Simulation summary

SevenNet-l3i5 (machine-learned potential) predicts that La2GdPb9 in P-3m1 has a shear modulus (Hill average) of 8.89 GPa, a Young's modulus (Hill average) of 25.06 GPa, a highest zone-centre vibration of the computed cell of 100.4 cm⁻¹, an energy of mixing from GdPb3 and LaPb3 in the Pm-3m structure of -0.514 meV/atom, a Poisson's ratio (Hill average) of 0.410 and a longitudinal speed of sound in a polycrystal of 2.356 km/s.